DFT results

* TiN (100), bare, reaction [C2H5O]* + MoOCl4 → Cl* + [C2H5O]MoOCl3 at a full inhibitor layer of ethanol (bound by EtOH → C2H5O* + ½ H2; 6.7 per nm²), 1.78 nm² of surface per supercell: rev-vdW-DF2//r2SCAN+rVV10 (remark: not checked against measurements) E(separated products) − E(separated reactants) -0.50 eV
* P2O5-SiO2 glass with an atomic ratio Si:P of 8:1 (model composition Si32P4O74), one He atom, static geometry at the minimum-energy site of one simulation cell, centre 3.26 Å from the closest atom of the guest-free glass, closest contact He···O = 3.26 Å: r2SCAN+rVV10 (remark: the glass is a bond-switching model) Bader effective charge of helium -0.01 e, max. atomic displ. (host atoms) 0.02 Å, ΔE_strain of the amorphous host 0.00 eV
* reaction Ru(tmm)(CO)* → Ru(tmm)* + CO* on Ru(10-15), tmm: trimethylenemethane: rev-vdW-DF2 (remark: this method puts whole depositions too far uphill) ΔEr (each adsorbed species calculated separately) 0.01 eV
* CsHgBr3 in Pm-3m, r²SCAN geometry: r2SCAN with spin–orbit coupling (remark: without dispersion, so weakly bound layers or chains may lie too far apart) G/A (ballistic) across (001) 0.0520 ×10¹⁵ S/m², G/A (ballistic) across (110) 0.0581 ×10¹⁵ S/m², G/A (ballistic) across (111) 0.0590 ×10¹⁵ S/m²
* α-cristobalite SiO2(101) with 4.9 single silanols per nm², N atom (in C6H19N3Sb; bonded to 2 C and Sb) of reacted Sb(NMe2)3 (turned into C6H19N3Sb (with H from the slab, on O)), coverage 0.61 per nm²: HSE06 ΔSCF on r2SCAN+rVV10 geometries (remark: not checked against measurements; other products may be lower; less sure, as electrons probably drifted into a level that the hole pulls down) core-level N 1s binding-energy shift (relative to N bonded to 2 C and Sb in gaseous Sb(NMe2)3) -0.06 eV
* reaction Al(Me-amd)(CH3)* → Al(CH3)* + Me-amd* on Rh(111), Me-amd: N,N'-dimethylacetamidinate: r2SCAN+rVV10//rev-vdW-DF2 (remark: the same calculation in rev-vdW-DF2 missed its lab check; the slab's lower magnetic state isn't used) Ea from the adsorbed reactant 0.50 eV
* reaction InCl(OH)⁺(g) → In(OH)⁺(g) + Cl(g): ωB97M-V//ωB97X-D3(BJ) (remark: not checked against measurements) dissociation energy at 0 K 3.20 eV
* the aqueous equilibrium [Cu(H2O)4]⁺ + C6H4N3⁻ ⇌ [Cu(C6H4N3)(H2O)] + 3 H2O, ligand, in any protonation state: benzotriazole: DLPNO-CCSD(T)/CBS//B3LYP-D4 plus ωB97M-V/SMD solvation with no outer waters (remark: the same calculation in ωB97M-V/SMD missed its lab check; the method's mean absolute error on like measurements is 9.5 log units) log10 of the complex formation constant at 25 °C 16.1